[DFT-HSE06] Ag₂CuSbTe₄ [I4̄2m]: calculated band gap with spin-orbit coupling = 0.00 eV